We ran r2SCAN+D3(BJ)+SOC on the (11-20) surface of BaCa2Br6 in P-31m (3.7 Å film) and found that its ionization potential (IP) is 7.0 eV.